First-principles data

[r2SCAN+rVV10] RP Sr4Zr3O10, (001) film, -2% epitaxial strain, P21/c structure (remark: not checked against measurements; the Ruddlesden-Popper cell can't hold tilts that may lower it): normalized projection of the VBM onto O atoms = 0.95, normalized projection of the CBM onto Zr atoms = 0.77, normalized projection of the CBM onto Sr atoms = 0.15, normalized projection of the CBM onto O atoms = 0.09
[r2SCAN ΔSCF on r2SCAN+rVV10 geometries] bare amorphous HfO2, O atom (in CH3O; bonded to C, and to Hf of the surface) of reacted MeOH (split into CH3O (on Hf) and H (on O)), coverage 0.84 per nm² (remark: not checked against measurements; one small patch, and a learned potential made the glass; other products may be lower): O 1s XPS chemical shift referenced to gaseous methanol (O bonded to H and C) = -3.08 eV, initial-state part of the O 1s shift (relative to O bonded to H and C in gaseous MeOH) = -0.19 eV, final-state (screening) part of the O 1s shift (relative to O bonded to H and C in gaseous MeOH) = -2.89 eV
[DFT (PBEsol)] cubic Co [Fm-3m, no. 225], solute element In at the (111)-oriented free surface, In adatom in a terrace hcp hollow of the unreconstructed stepped (332) surface, 11.3 Å terraces separated by close-packed B steps with triangular microfacets, one adatom per 7.3 Å of step: perpendicular distance d_⊥ above the bulk-terminated terrace = 2.19 Å, shortest indium-cobalt distance = 2.65 Å
[TASK on r2SCAN geometries] β-Ga2O3 (C2/m) with Ta on 2.5% of the Ga sites (9.5×10²⁰ cm⁻³), periodic array of neutral dopants, site beside 6 O, at the undoped r2SCAN lattice, site symmetry m, no spin-orbit coupling (remark: not checked against measurements): theoretical Ta d in-gap level position (majority spin, mean) relative to the valence band maximum = 3.65 eV, theoretical bottom of the majority-spin Ta d level in the gap, above the valence band edge = 3.64 eV, theoretical top of the majority-spin-channel Ta d defect band in the gap, referenced to the VBM = 3.66 eV, occupation of the in-gap Ta d level in the majority-spin channel = 100 %, Ta character of the majority spin in-gap Ta d level = 78 %
[r2SCAN ΔSCF] monoclinic HfO2(010) film contacted on both sides by Mo(110), Mo atom (bonded to 1 O at 2.23 Å, 9 Mo at 2.65 to 3.32 Å and 1 Al at 2.71 Å; bonded to the added Al; in the electrode's outer plane) at Al on Mo's site (in the electrode's outer plane) in a stack (remark: atoms' shifts narrowly missed their lab check; one small model of the interface): Fermi-level-referenced Mo 3d5/2 binding energy (calibrated with one measured line) = 228.08 eV, Mo 3d core-level shift relative to the mean binding energy inside the defect-free electrode = -0.06 eV
[r2SCAN with semicore states] a-GaZnO (Ga:Zn = 5:1), O atom (bonded to 1 Ga and 2 Zn at 1.82 to 1.94 Å), melt-quench model no. 6, without defects (remark: such values missed their lab check; a learned potential made the glass): ¹⁷O NMR quadrupolar coupling parameter C_Q = 4.95 MHz
[HSE06 on r2SCAN geometries] amorphous multicomponent oxide with In, Ga and Zn cations in a mole ratio of 1:1:2, Ga atom (neighbours O at 1.81, 1.86, 1.87 and 1.88 Å; nearest metal Ga at 3.06 Å; 2.45 Å from the defect) at interstitial H (charge +1; as a hydroxyl; nearest metals Ga at 2.5 Å, Zn at 2.6 Å, Ga at 2.7 Å, In at 2.7 Å and In at 2.8 Å) (remark: such values missed their lab check; a learned potential made the glass; includes a lasting rearrangement of the glass): nuclear quadrupole coupling constant C_Q of ⁷¹Ga = -12.1 MHz, EFG tensor asymmetry = 0.68
[HISS] diamond cubic Si [Fd-3m], Pt on Si's site next to interstitial F, net spin 0 μB at charge +1 and 1 μB at charge 0, in a metastable form at charge +1 (remark: from an extrapolated curve; such barriers missed their lab check, and real ones can be far lower): classical electron capture barrier at charge +1 from the configuration coordinate diagram = 0.70 eV, classical barrier to hole trapping by the defect in charge state 0, from configuration-coordinate curves = 0.66 eV
[optB88-vdW on rev-vdW-DF2 geometries] bare m-ZrO2(001) surface, ordered monolayer of the alcohol C18H38O (R-OH → RO* + H*, R = octadecyl, H* on a surface anion) (remark: this kind of calculation missed its lab check): most favorable packing density by energy per molecule (2.48 or 3.73) = 3.73 molecules/nm²
[harmonic transition-state theory on RPBE//rev-vdW-DF2] the reaction Al(N(CH3)2)3* → Al(N(CH3)2)2* + N(CH3)2* on Al/Ni-terminated NiAl(110) precovered with 6.1 Cl per nm², 1.64 nm² cell (remark: the layer rearranges into a higher form than its reference, and a lower one may exist; the search may have missed a lower arrangement of the layer; may be too fast, as any rise to the separated fragments isn't counted; the reactant is unbound in this method, so this means little): log10(k_f/s⁻¹) at 200 °C = 7.5, log10(k_f/s⁻¹) at 300 °C = 8.7, log10(k_f/s⁻¹) at 400 °C = 9.5
[HSE06 hybrid DFT] O interstitial defect near the Al2SiO5–GaN(0001) interface, 1.3 Å into the GaN from interface 2, the N face, (000-1), of GaN against Al2SiO5, bonded to 4 Ga at charge +2, bonded to 3 Ga at charge -2 (remark: one site in one model; the defect moves or rebonds away from this site; its depth differs with its charge; this method missed its lab check): one third of the trace of the 14N hyperfine tensor A, atom with the most spin, charge state +2 = 40.1 MHz
[r2SCAN+rVV10] initially bare NiSi(010), in the setting Pnma, whose b is the shortest axis, after adsorbing 7.1 N per nm², 1.13 nm² cell (remark: a rebuilt layer, which a real surface needn't reach; the starting surface has a lower form): ⟨q_Bader⟩ of added N with 2 Ni and 2 Si neighbours = -2.06 e, ⟨d_N–Ni⟩ for added N with 2 Ni and 2 Si neighbors = 2.096 Å, ⟨d_N–Si⟩ for added N with 2 Ni and 2 Si neighbors = 1.721 Å